Calculated properties

Formula; Space group; Theory; Energy of mixing from GeSiC2 and PbSiC2 in the P3m1 structure [meV/atom]; Hole mass (harmonic mean over directions) [m_e]
PbGe2Si3C6; P31m, no. 157; DFT (PBE); -6.907; 0.521